ωB97M-V//PBE0-D3(BJ) gives the gas-phase reaction [BeMe2]2 → 2 BeMe2 (remark: not checked against measurements) a Gibbs free energy change of the reaction at 500 K and 1 bar of -16 kJ mol⁻¹.
ωB97M-V//PBE0-D3(BJ) predicts that the gas-phase reaction Mo(OMe)4 → MoH(OMe)3 + HCHO (remark: not checked against measurements; a ground state's spin is unsure) has a Gibbs free energy change of the reaction at 500 K and 1 bar of 44 kJ mol⁻¹ and a Gibbs free energy change of the reaction at 700 K and 1 bar of 5 kJ mol⁻¹.
ωB97M-V//PBE0-D3(BJ) gives the gas-phase reaction Ca(dmap)2 + H2O → Ca(OH)(dmap) + Hdmap (dmap: 1-dimethylamino-2-propoxo) (remark: not checked against measurements) a Gibbs free energy change of the reaction at 500 K and 1 bar of 21 kJ mol⁻¹ and a Gibbs free energy change of the reaction at 700 K and 1 bar of 10 kJ mol⁻¹.